{"compound": "zinc indium tin oxide ZnIn₂SnO₆", "space_group": "R3, No. 146", "method": "HSE06", "electron Fermi-surface complexity factor calculated with the HSE06 hybrid functional": 1, "HSE06 electron effective mass along the lightest direction [m_0]": 0.23, "largest principal electron effective mass (HSE06) [m_0]": 0.23, "assured electron Fermi-surface complexity factor N_v*K* at the HSE06 level": 1, "assured conduction-band density of states effective mass at the HSE06 level [m_0]": 0.22, "min[E_CB2(k) − E_CB1(k)] for k near the CBM (HSE06, up to 5 eV) [eV]": 4.26}
{"compound": "calcium lanthanum gallium oxide CaLaGa₃O₇", "space_group": "P2₁, No. 4", "method": "DD-r2SCANH with spin-orbit coupling", "bandgap difference (lowest direct − fundamental, DD-r2SCANH) [eV]": 0.00}
{"compound": "Ca2Pd3Cu", "space_group": "R-3m", "system": "(12-32) surface", "method": "r2SCAN+rVV10", "surface energy σ [J/m2]": 1.44}
{"compound": "rubidium lithium thallium chloride Rb₂LiTlCl₆", "space_group": "Fm3̄m, No. 225", "method": "r2SCAN+rVV10", "rigidity modulus [GPa]": 15, "E-modulus [GPa]": 38}